{"compound": "β-Si3N4(0001) with 6.0 NH2 and 6.0 NH per nm²", "system": "band of the rock of CH3 bonded to N (the 3rd highest in wavenumber of 4 such; 4 modes per cell) at the reacting site after the step N-H* + HfCp(NMe2)3 → N-Hf(C5H5)(NMe2)2* + HNMe2, 1.5 nm² cell", "method": "DFT-PBEsol", "remark": "not checked against measurements; the product may have lower forms", "infrared band strength per cell for out-of-plane polarisation [km/mol]": 0.5}
{"compound": "low-cristobalite SiO2(101) (NH2 coverage: 4.9 nm⁻²)", "system": "band of the bend of NH bonded to two Si (one mode per cell) at the reacting site after the step N-H* + SiMe3(NMe2) → N-SiMe3* + HNMe2, 1.6 nm² cell", "method": "rev-vdW-DF2", "remark": "not checked against measurements; one of several forms of this termination; the product may have lower forms", "infrared band strength per cell for out-of-plane polarisation [km/mol]": 89}
{"compound": "clean Si(001)-(2×1) surface", "system": "band of the O-H stretch of OH bonded to Si (one mode per cell) at the reacting site after the step H2O(g) → OH* + H* (at the two atoms of one dimer (bare Si and bare Si)), 2.4 nm² cell", "method": "rev-vdW-DF2", "remark": "not checked against measurements; the product may have lower forms", "infrared band strength per cell for out-of-plane polarisation [km/mol]": 11}